Calculated properties

Q: What does DFT-PBEsol give for BAl2N3 (No. 9) (biaxial ε∥ = -1%, (100) plane)?
A: The calculated minimum direct energy gap is 3.128 eV.